When NiTiWO6 (space group P42nm) is calculated with r2SCAN+U, the density is 6.67 g/cm³ and the energy above competing phases is 33 meV/atom.